According to rev-vdW-DF2//r²SCAN+rVV10, the removal of one surface atom as GaF3(g) on structurally rearranged OH-functionalized amorphous InGaZnO₄ that has adsorbed 5.2 HF molecules per square nanometer (1.16 nm^2 surface supercell) (remark: not checked against measurements; a rebuilt layer, which a real surface needn't reach; an upper bound; one patch of a glass that a learned potential made) has a ΔE_removal at the most favorable site found, with any ligands drawn from the surface of 4.00 eV.

At the r²SCAN level, an arsenic–oxygen defect pair (As_Si–Oᵢ) in c-silicon (charge +1, Cs symmetry, atom: the defect's O, with 2 Si as neighbours) shows a Si–O–Si bond angle of 161 °.

According to HSE06, H interstitial in amorphous In-Ga-Zn-O (In:Ga:Zn = 1:2:1) (N = 4 sites, environment 1 In + 1 Zn, mean) (remark: a learned potential made the glass; not checked against measurements; in r2SCAN it would probably ionise first at some sites) has a lowest barrier for a single H hop between metal atoms, charge state -1 of 0.71 eV.

According to transition-state theory with Eckart tunneling on PBE0-D3(BJ)//ωB97X-D3(BJ), the gas-phase silylation NbF5 + Si2Cl6 → Nb(SiCl3)F4 + SiCl3F (remark: not checked against measurements) has a log10(k_∞/cm³ molecule⁻¹ s⁻¹) at 100 °C of -33.6, a log10(k_∞/cm³ molecule⁻¹ s⁻¹) at 200 °C of -29.7, a log10(k_∞/cm³ molecule⁻¹ s⁻¹) at 300 °C of -27.2 and a log10(k_∞/cm³ molecule⁻¹ s⁻¹) at 400 °C of -25.3.

At the r²SCAN+rVV10 level, an inhibitor layer of FC6H4NH2 (bound by FC6H4NH2 + OH* → C6H5NF* + H2O) on amorphous SiO2 with 4.1 OH per nm² (1.45 nm² cell) (remark: this method missed its lab check on layers' densities and losses; one patch of a glass that a learned potential made; the slab has a lower form; this layer may not form) shows a differential adsorption reaction energy per molecule, 0 → 0.7 molecules/nm² (negative = exothermic) of 0.01 eV, a differential adsorption reaction energy per molecule, 0.7 → 1.4 molecules/nm² (negative = exothermic) of 0.18 eV, a differential adsorption reaction energy per molecule, 1.4 → 2.1 molecules/nm² (negative = exothermic) of 0.09 eV and a differential adsorption reaction energy per molecule, 2.1 → 2.8 molecules/nm² (negative = exothermic) of 0.32 eV.

According to detailed balance with unit sticking on r²SCAN+rVV10//rev-vdW-DF2, c-CH(CH₃)CH₂CH₂CH₂CH₂CH₂/Mo(110) (remark: the same calculation in rev-vdW-DF2 missed its lab check on binding energies) has a log10 of the desorption rate constant in s⁻¹ at 200 °C of 6.9, a log10 of the desorption rate constant in s⁻¹ at 300 °C of 8.5 and a log10 of the desorption rate constant in s⁻¹ at 400 °C of 9.6.

According to r²SCAN, the Σ41 (443)[1-10] symmetric tilt grain boundary in bcc Ta (remark: this method missed its lab check) has a specific grain boundary energy of 1.416 J/m^2 and an area-normalized excess volume of 0.11 Å.

According to RPBE on r²SCAN geometries, nitrogen-site cobalt in Ti₂CN (I4₁/amd) (ordered phase of the alloy) (remark: not checked against measurements) has a Co impurity formation energy, referenced to bulk Co and N₂ of 5.46 eV.